First-principles data

Al3 As2 P1 in Cmc2₁ by HSE12 -> computed E_g^dir 3.014 eV, reciprocal of the direction-averaged inverse hole effective mass 0.362 mₑ